{"compound": "orthorhombic RbK2U2S7", "space_group": "Cmcm, no. 63", "method": "r2SCAN+rVV10", "formation energy from the elements [eV/atom]": -1.52}